crystal  case  functional  remark  result
the aqueous cleavage of the V-O bond of VO(OH)2-OVO(OH)2 (a cluster model of V2O5) by acid hydrolysis with H3O⁺  3 further explicit waters, etchant at 1 mol/L, hydrolysis  PBE0-D3(BJ)/SMD//B3LYP-D4  this method missed its lab check; includes the metal's uptake of water; the metal may hold too few waters; forms with a further bridge, which can be much lower, were left out  Gibbs energy of the reactant complex relative to the separated reactants (25 °C) 51.0 kJ/mol; Gibbs energy of the product complex relative to the separated reactants (25 °C) 72.1 kJ/mol
aqueous oxidation of the Si-P bond of SiH2(OH)-PH2 (a cluster model of phosphorus-doped silicon) by H2O2 with HCl  stepwise oxidation mechanism, with 3 additional explicit waters, etchant as a preformed complex at 1 M  r2SCAN-D4/SMD//B3LYP-D4  this method missed its lab check  Gibbs energy of the reactant complex relative to the separated reactants (25 °C) 15.0 kJ/mol; Gibbs energy of the first transition state relative to the separated reactants (Si-O forms and 2 H transfers, 25 °C) 56.6 kJ/mol; Gibbs energy of the intermediate relative to the separated reactants (adduct, 25 °C) 46.4 kJ/mol; Gibbs energy of the second transition state relative to the separated reactants (P-O forms, Si-P breaks, O-O breaks and H transfer, 25 °C) 52.2 kJ/mol; Gibbs energy of the product complex relative to the separated reactants (25 °C) -414.1 kJ/mol
the aqueous cleavage of the Ge-Si bond of Ge(SiH3)(OH)2-SiH3 (a cluster model of SiGe) by OH⁻  no further explicit waters, etchant at 1 mol/L, associative path  DLPNO-CCSD(T)/CBS//B3LYP-D4 plus ωB97M-V/SMD solvation  this method missed its lab check; with so few waters the separated reactants lie too high, so the etchant seems too reactive  Gibbs energy of the reactant complex relative to the separated reactants (25 °C) -30.1 kJ/mol; Gibbs energy of the first transition state relative to the separated reactants (Ge-O forms and H transfer, 25 °C) 7.5 kJ/mol; Gibbs energy of the first intermediate relative to the separated reactants (adduct, 25 °C) -8.3 kJ/mol; Gibbs energy of the second transition state relative to the separated reactants (Ge-Si breaks, 25 °C) 21.0 kJ/mol; Gibbs energy of the second intermediate relative to the separated reactants (with the bond broken and a new group on the center, 25 °C) 16.3 kJ/mol; Gibbs energy of the third transition state relative to the separated reactants (H transfer, 25 °C) 31.0 kJ/mol
the aqueous cleavage of the Si-N bond of Si(NHSiH3)2(NH2)-NHSiH3 (a cluster model of silicon nitride) by water (helped by NH3)  3 further explicit waters, etchant at 1 mol/L, associative path  r2SCAN-D4/SMD//B3LYP-D4  this method missed its lab check  Gibbs energy of the reactant complex relative to the separated reactants (25 °C) 15.5 kJ/mol; Gibbs energy of the first transition state relative to the separated reactants (Si-O forms and H transfer, 25 °C) 51.5 kJ/mol; Gibbs energy of the first intermediate relative to the separated reactants (adduct, 25 °C) 55.4 kJ/mol; Gibbs energy of the second transition state relative to the separated reactants (H transfer, 25 °C) 50.1 kJ/mol; Gibbs energy of the second intermediate relative to the separated reactants (adduct, 25 °C) 5.0 kJ/mol; Gibbs energy of the third transition state relative to the separated reactants (H transfer, 25 °C) 48.3 kJ/mol
the aqueous cleavage of the Si-C bond of Si(OH)3-CH2Si(OH)3 (a cluster model of SiC or SiCO) by F⁻  3 further explicit waters, etchant at 1 mol/L, associative path  LC-ωPBE-D3(BJ)/SMD//B3LYP-D4  this method missed its lab check  Gibbs energy of the reactant complex relative to the separated reactants (25 °C) 14.7 kJ/mol; Gibbs energy of the first transition state relative to the separated reactants (Si-F forms, 25 °C) 46.0 kJ/mol; Gibbs energy of the intermediate relative to the separated reactants (adduct, 25 °C) 44.5 kJ/mol; Gibbs energy of the second transition state relative to the separated reactants (Si-C breaks and H transfer, 25 °C) 146.2 kJ/mol; Gibbs energy of the product complex relative to the separated reactants (25 °C) -50.3 kJ/mol
aqueous cleavage of the Si-Ge bond of SiH-Ge at a corner of a ten-atom cage cut from silicon and capped with H, as on a (111) face, with Si elsewhere (a cluster model of SiGe) by HF  1 M etchant, 3 more waters treated explicitly, associative channel  r2SCAN-D4/SMD//B3LYP-D4  this method missed its lab check  Gibbs energy of the reactant complex relative to the separated reactants (25 °C) 28.3 kJ/mol; Gibbs energy of the first transition state relative to the separated reactants (Si-F forms and H transfer, 25 °C) 83.1 kJ/mol; Gibbs energy of the first intermediate relative to the separated reactants (adduct, 25 °C) 79.0 kJ/mol; Gibbs energy of the second intermediate relative to the separated reactants (with the bond broken and a new group on the center, 25 °C) 86.6 kJ/mol; Gibbs energy of the third transition state relative to the separated reactants (H transfer, 25 °C) 84.6 kJ/mol; Gibbs energy of the product complex relative to the separated reactants (25 °C) 6.2 kJ/mol
aqueous oxidation of the Si-Si bond of SiH(OSiH3)2-SiH3 (a cluster model of silicon's native oxide) by ClO⁻  3 extra explicit H2O, [etchant] = 1 M, multistep oxidation pathway  ωB97M-V/C-PCM//B3LYP-D4  this method missed its lab check  Gibbs energy of the reactant complex relative to the separated reactants (25 °C) 31.0 kJ/mol; Gibbs energy of the first transition state relative to the separated reactants (Si-O forms, 25 °C) 33.0 kJ/mol; Gibbs energy of the intermediate relative to the separated reactants (adduct, 25 °C) 14.8 kJ/mol; Gibbs energy of the second transition state relative to the separated reactants (Si-O forms, Si-Si breaks and O-Cl breaks, 25 °C) 29.9 kJ/mol; Gibbs energy of the product complex relative to the separated reactants (25 °C) -505.5 kJ/mol
aqueous cleavage of the Si-N bond of Si(SiH3)2(NH2)-NHSiH3 (a cluster model of silicon-rich nitride) by F⁻  1 M etchant, 3 more waters treated explicitly, associative channel  ωB97M-V/SMD//B3LYP-D4  this method missed its lab check  Gibbs energy of the reactant complex relative to the separated reactants (25 °C) 27.8 kJ/mol; Gibbs energy of the first transition state relative to the separated reactants (Si-F forms, 25 °C) 34.7 kJ/mol; Gibbs energy of the first intermediate relative to the separated reactants (adduct, 25 °C) 34.2 kJ/mol; Gibbs energy of the second transition state relative to the separated reactants (H transfer, 25 °C) 72.0 kJ/mol; Gibbs energy of the second intermediate relative to the separated reactants (adduct, 25 °C) 71.6 kJ/mol; Gibbs energy of the product complex relative to the separated reactants (25 °C) 12.4 kJ/mol
cleavage of the Si–Si bond in the Si cluster model Si(SiH$_{3}$)(OH)$_{2}$-SiH$_{3}$ by aqueous OH⁻  no additional explicit waters, 1 M etchant, associative pathway  LC-ωPBE-D3(BJ)/SMD//B3LYP-D4  this method missed its lab check; with so few waters the separated reactants lie too high, so the etchant seems too reactive  Gibbs energy of the reactant complex relative to the separated reactants (25 °C) -52.0 kJ/mol; Gibbs energy of the first transition state relative to the separated reactants (Si-O forms, 25 °C) 4.0 kJ/mol; Gibbs energy of the first intermediate relative to the separated reactants (adduct, 25 °C) -34.1 kJ/mol; Gibbs energy of the second transition state relative to the separated reactants (Si-Si breaks, 25 °C) -28.0 kJ/mol; Gibbs energy of the second intermediate relative to the separated reactants (with the bond broken and a new group on the center, 25 °C) -58.2 kJ/mol; Gibbs energy of the third transition state relative to the separated reactants (H transfer, 25 °C) -55.4 kJ/mol
Sn-O bond-breaking step in wet etching of a tin-oxo resist by aqueous NH$_{3}$ (cluster model Sn(CH$_{3}$)(OH)$_{2}$-OSn(OH)$_{2}$CH$_{3}$)  3 additional explicit H₂O, etchant at 1 mol L⁻¹, path starting with binding of the new group at the metal center  LC-ωPBE-D3(BJ)/SMD//B3LYP-D4  this method missed its lab check; includes the metal's uptake of water; the metal may hold too few waters; forms with a further bridge, which can be much lower, were left out  Gibbs energy of the reactant complex relative to the separated reactants (25 °C) -13.5 kJ/mol; Gibbs energy of the first transition state relative to the separated reactants (Sn-N forms, 25 °C) 9.5 kJ/mol; Gibbs energy of the intermediate relative to the separated reactants (with the bond whole and a new group other than water on the metal, 25 °C) -32.1 kJ/mol; Gibbs energy of the second transition state relative to the separated reactants (Sn-O breaks, 25 °C) -5.7 kJ/mol; Gibbs energy of the product complex relative to the separated reactants (25 °C) -11.6 kJ/mol
oxidation of the Ge-Ge bond in the GeH(GeH$_{3}$)$_{2}$-GeH$_{3}$ cluster (a model for germanium) by H$_{2}$O$_{2}$ in the presence of HF in aqueous medium  one-step oxidation mechanism, with 3 additional explicit waters, etchant as a preformed complex at 1 M  PBE0-D3(BJ)/SMD//B3LYP-D4  this method missed its lab check  Gibbs energy of the reactant complex relative to the separated reactants (25 °C) 19.5 kJ/mol; Gibbs energy of the transition state relative to the separated reactants (2 Ge-O bonds form, Ge-Ge breaks, O-O breaks and H transfer, 25 °C) 137.0 kJ/mol; Gibbs energy of the product complex relative to the separated reactants (25 °C) -315.5 kJ/mol
aqueous cleavage of the Si-O bond of SiF-O at a corner of the cube Si8O12, whose other corners bear H (a cluster model of SiO2) by water (helped by H3PO4)  1 M etchant, 3 more waters treated explicitly, associative channel  ωB97M-V/SMD//B3LYP-D4  this method missed its lab check  Gibbs energy of the reactant complex relative to the separated reactants (25 °C) 22.2 kJ/mol; Gibbs energy of the first transition state relative to the separated reactants (Si-O forms and H transfer, 25 °C) 75.1 kJ/mol; Gibbs energy of the intermediate relative to the separated reactants (adduct, 25 °C) 68.3 kJ/mol; Gibbs energy of the second transition state relative to the separated reactants (Si-O breaks and 2 H transfers, 25 °C) 76.7 kJ/mol; Gibbs energy of the product complex relative to the separated reactants (25 °C) 24.3 kJ/mol
the aqueous oxidation of the Si-Si bond of Si(SiH3)2F-SiH3 (a cluster model of silicon) by H2O2 with F⁻  3 further explicit waters, etchant at 1 mol/L, its parts already together, multistep oxidation  ωB97M-V/C-PCM//B3LYP-D4  this method missed its lab check  Gibbs energy of the reactant complex relative to the separated reactants (25 °C) 4.7 kJ/mol; Gibbs energy of the first transition state relative to the separated reactants (Si-O forms and H transfer, 25 °C) 20.0 kJ/mol; Gibbs energy of the intermediate relative to the separated reactants (adduct, 25 °C) 16.4 kJ/mol; Gibbs energy of the second transition state relative to the separated reactants (Si-O forms, Si-Si breaks, O-O breaks and 2 H transfers, 25 °C) 49.0 kJ/mol; Gibbs energy of the product complex relative to the separated reactants (25 °C) -528.5 kJ/mol
oxidation by H$_{2}$O$_{2}$(aq) combined with H$_{3}$O⁺ of the indium-phosphorus bond in the In(OH)$_{2}$(H$_{2}$O)-PH$_{2}$ cluster used to model InP  stepwise oxidation mechanism, with 3 additional explicit waters, etchant as a preformed complex at 1 M  ωB97M-V/SMD//B3LYP-D4  this method missed its lab check; includes the metal's uptake of water; the metal may hold too few waters  Gibbs energy of the reactant complex relative to the separated reactants (25 °C) -61.9 kJ/mol; Gibbs energy of the third transition state relative to the separated reactants (In-O forms and In-P breaks, 25 °C) -342.9 kJ/mol
reaction of HF in water that breaks the Si-O bond of SiH(CH$_{3}$)$_{2}$-OSiH$_{3}$ (cluster model of a silylated oxide or low-k film)  1 M etchant, 3 more waters treated explicitly, associative channel  r2SCAN-D4/SMD//B3LYP-D4  this method missed its lab check  Gibbs energy of the reactant complex relative to the separated reactants (25 °C) 25.9 kJ/mol; Gibbs energy of the intermediate relative to the separated reactants (adduct, 25 °C) 76.3 kJ/mol; Gibbs energy of the second transition state relative to the separated reactants (Si-O breaks and 2 H transfers, 25 °C) 77.1 kJ/mol; Gibbs energy of the product complex relative to the separated reactants (25 °C) 21.1 kJ/mol
Al–As bond cleavage in AlCl2(H2O)-AsH2 (a cluster model of AlAs) by OH⁻ in aqueous solution  3 further explicit waters, etchant at 1 mol/L, hydrolysis  ωB97M-V/SMD//B3LYP-D4  this method missed its lab check; includes the metal's uptake of water; the metal may hold too few waters  Gibbs energy of the reactant complex relative to the separated reactants (25 °C) -76.5 kJ/mol; Gibbs energy of the first transition state relative to the separated reactants (Al-As breaks, 25 °C) -40.4 kJ/mol; Gibbs energy of the intermediate relative to the separated reactants (with the bond broken and no new group other than water on the metal, 25 °C) -64.3 kJ/mol; Gibbs energy of the product complex relative to the separated reactants (25 °C) -152.1 kJ/mol